Task: estimate the AM05 result for the neutral germanium vacancy (V_Ge) (site 2 of 3) in SiGe [C2, No. 5] (Ge-rich limit, 30-atom supercell) (remark: doubtful: it includes the strain energy of another functional's geometry).
Answer: energy of formation 2.99 eV

Task: estimate the rMS-RPBEl result for Al5As3Se3 [Pmm2, No. 25].
Answer: calculated energy band gap 1.61 eV

Task: estimate the HSE12s result for a film, in (0001) orientation, of TaRh3 (ca. 11 Å thick, outermost rhodium exchanged for nickel).
Answer: D(E) averaged from about 0.2 eV below to about 0.2 eV above EF 0.406 states/eV per atom

Q: What does PBEsol give for a film, in (001) orientation, of GdP (ca. 8 Å thick, outermost gadolinium exchanged for lanthanum)?
A: The maximum spin magnetic moment on a single atom is 6.797 μB.